formula	case	theory	remark	transition-state energy relative to that on the clean surface, both referenced to the gas phase [eV]
hydrogen loss from adsorbed Ti(CH3)Cl3 (Ti(CH3)Cl3* → Ti(CH2)Cl3* + H*) on the Si-terminated C54-TiSi2(111) slab carrying 3.7 preadsorbed N(CH3)2/nm²	1.36 nm² surface supercell	rev-vdW-DF2	this method missed its lab check on clean surfaces' barriers; the barrier may be far too high, as the path may not begin at the reactant's lowest pose; it binds differently on the clean surface	0.92